According to RPBE, Sn₃Ge₅ (space group Cm, #8) has a calculated band gap Eg of 0.00 eV.

At the PBE+D3(BJ) level, WVAs₂Cl₂ (space group P6̄m2, #187) (at 2 GPa) shows a volume per atom of 16.8 Å^3/atom.

According to revPBE+SOC, MoRu (space group P4/mmm) has a calculated band gap Eg of 0.00 eV. In experiments on Mo0.5Ru0.5 (alloy), the band gap is 0 eV (a metal, no gap).

According to GGA-PBEsol, Hf2Ge (space group I4/mcm) (-1.5% biaxial strain in the (100) plane) has a volume per atom of 18.3 Å^3/atom.

At the MACE-MPA-0 (machine-learned potential) level, HfZrPdP (space group P2₁/m, #11) (remark: without LO-TO splitting) shows a highest-frequency Γ mode without LO–TO splitting of 283 cm⁻¹.

According to GGA-PBEsol, Ba₄AlGa₃Si₄H₄ (space group P3m1, #156) has a ΔEf of -0.49 eV/atom.

At the GGA-PBEsol level, Mg₃O₂Se (space group P3̄m1, #164) shows a volume per atom of 12.7 Å^3/atom.

According to r²SCAN, LaYAl₂O₆ (space group R32, #155) (uniaxial strain ε = +3.6% along [112̄0]) has a uniaxial stress σ (positive in tension) of 10.59 GPa.

At the PET-OMAD-S (machine-learned potential) level, WMoN₂ (space group P3m1, #156) shows a volume per atom of 11.5 Å^3/atom.

At the rev-vdW-DF2 level, SnCdSeTe (space group R3m, #160) shows a ΔEf of -0.37 eV/atom.

According to PET-MAD-S 1.6+D3(BJ) (machine-learned potential), TiGeO₄ (space group P2₁/c, #14) has a volume per atom of 9.8 Å^3/atom.

At the EAM (force field) level, FePtNi6 (space group Pmm2) (+1.5% biaxial strain in the (001) plane) shows an energy relative to the unstrained structure of 4.154 meV per atom and a mean in-plane normal stress in the tension-positive convention of 3.884 GPa.

At the GGA-PBEsol level, MgBr2 (space group Cmcm) (on the lattice of MgCl2) shows a mean nearest-neighbour distance of 2.415 Å and an avg. 1NN shell distance (Br site) of 2.446 Å.

According to SevenNet-l3i5 (machine-learned potential), Hf₂TiMoSi₄ (space group Pm, #6) (-1% equibiaxial strain in (001)) has a volume per atom of 15.7 Å^3/atom.

At the rev-vdW-DF2 level, CdZnO₂ (space group P4/nmm, #129) shows a ΔEf of -0.94 eV/atom.

According to HSEsol, NaBiO₂ (space group P6₃/mmc, #194) (at the lattice parameters of AgBiO₂) has a calculated band gap Eg of 1.02 eV.